Simulation summary

## Al4Sr (I4/mmm)
r²SCAN results
TCR at 300 K: 0.37 % per K
specific electrical resistance at 77 K: 3.6 μΩ·cm
8 nm wire resistivity at 300 K along the best of three axes: 36 μΩ·cm
electronic mean free path λ at T = 300 K weighted by contribution to the current: 11 nm
Drude lifetime τ_D at T = 300 K: 12 fs
κ_e (Wiedemann–Franz, 300 K): 34 W m-1 K-1

## W2MoSe2S4 (P3m1)
r2SCAN and r2SCAN+rVV10 results
max. EO coefficient r_ij: 0.69 pm/V
max. electro-optic FOM (n³r): 7.92 pm/V
maximum electro-optic figure of merit n³r/ε (ε along the field): 1.55 pm/V

## alpha-WB (I41/amd)
PBEsol + SOC results
phonon energy at which the cumulative resistivity at 77 K reaches 50% of its total: 17 meV

## FSe (P1)
r2SCAN and r2SCAN+rVV10 results
remark: signs depend on the cell's orientation
electro-optic tensor element r33: -7.76 pm/V
electro-optic tensor element r51: -4.38 pm/V
electro-optic tensor element r21: 4.01 pm/V
electro-optic tensor element r13: -3.68 pm/V
electro-optic tensor element r62: 3.38 pm/V
electro-optic tensor element r61: 3.32 pm/V